formula, space group, case, functional, remark, result
TaSn3S2Se6, P2/m, "sheet, 1 layer", r²SCAN+D3(BJ), -, mean distance to the closest neighbouring atom 2.601 angstrom; out-of-plane distance between the outermost atoms 3.242 angstrom; a 3.693 angstrom; unit cell dimension b 13.26 angstrom
Al4HfIr5(110) surface, P4/mmm, 8.4 Å slab, r²SCAN, -, mean distance to the closest neighbouring atom 2.582 angstrom; film thickness measured between the outermost atomic centers 6.796 angstrom; shortest nearest-neighbor distance 2.511 angstrom
AgBaI3(001) surface, C2/m, 10.2 Å slab, HSE, -, mean distance to the closest neighbouring atom 2.945 angstrom; film thickness measured between the outermost atomic centers 9.888 angstrom; shortest nearest-neighbor distance 2.780 angstrom
Hf3TiPd2, P4mm, "(110) surface, 4.6 Å film", r²SCAN, -, mean distance to the closest neighbouring atom 2.661 angstrom; film thickness measured between the outermost atomic centers 2.718 angstrom; shortest nearest-neighbor distance 2.621 angstrom
NiAs-type CoSb(11-20) surface, -, 5.7 Å slab, r²SCAN, doubtful, mean distance to the closest neighbouring atom 2.535 angstrom; film thickness measured between the outermost atomic centers 3.998 angstrom; shortest nearest-neighbor distance 2.504 angstrom
Ba4Bi2O(100) surface, I4mm, 13.0 Å slab, r²SCAN, -, mean distance to the closest neighbouring atom 2.997 angstrom; film thickness measured between the outermost atomic centers 11.12 angstrom; shortest nearest-neighbor distance 2.580 angstrom
CaLa5(110) surface, P4/mmm, 5.1 Å slab, r²SCAN, -, mean distance to the closest neighbouring atom 3.494 angstrom; film thickness measured between the outermost atomic centers 2.933 angstrom; shortest nearest-neighbor distance 3.287 angstrom
Ag4Cu(100) surface, P4/nmm, 11.4 Å slab, r²SCAN, -, mean distance to the closest neighbouring atom 2.698 angstrom; film thickness measured between the outermost atomic centers 10.14 angstrom; shortest nearest-neighbor distance 2.455 angstrom
AlAs2B(11-20) surface, R3m, 9.2 Å slab, r²SCAN, -, mean distance to the closest neighbouring atom 2.189 angstrom; film thickness measured between the outermost atomic centers 8.572 angstrom; shortest nearest-neighbor distance 2.015 angstrom
EuCrO4, I41/amd, "(110) surface, 10.3 Å film", GGA-PBEsol, -, mean distance to the closest neighbouring atom 1.778 angstrom; film thickness measured between the outermost atomic centers 9.691 angstrom; shortest nearest-neighbor distance 1.637 angstrom
Nb5W3(110) surface, P4/mmm, 6.8 Å slab, r²SCAN, -, mean distance to the closest neighbouring atom 2.741 angstrom; film thickness measured between the outermost atomic centers 4.587 angstrom; shortest nearest-neighbor distance 2.714 angstrom
Ir2Mo, -, "slab cut parallel to the (001) plane, ~11 Å slab cut parallel to {0001} of the hexagonal parent structure, with Rh occupying the outermost Ir sites", GGA-PBEsol, -, mean distance to the closest neighbouring atom 2.637 angstrom; out-of-plane distance between the outermost atoms 8.663 angstrom; dNN between a substituted site and the rest of the film 2.641 angstrom